Simulation summary

Calculations on a Zn atom (bonded to 4 O at 1.89 to 2.27 Å) in low-density amorphous InGaZnO4 (5.24 g/cm³) (defect-free, quenched sample 7) with LAK on r2SCAN geometries (remark: such values missed their lab check; a learned potential made the glass) yield a ⁶⁷Zn quadrupole coupling C_Q (eQV_zz/h) of 36.8 MHz.